When α-Ti is calculated with PBE, the DOS within ~0.4 eV of E_F is 1.258 states/eV per atom. When NbTaTi2Si4 [Pmmm] is calculated with PBEsol, the DOS within ~0.4 eV of E_F is 0.512 states/eV per atom. We ran LDA on zincblende AlAs (110) [F-43m] (d_slab = 18.2 Å) and found that its CBM depth below vacuum is 4.6 eV. In the lab, AlAs (zincblende, F-43m) shows an electron affinity of 3.5 eV (298 K). We ran HSE06 on the (0001) surface of trigonal Te [P3121] (6.0 Å film) and found that its theoretical band gap is 0.7 eV. Measurements on bulk Te (P3121) find a band gap of 0.33 eV (298 K).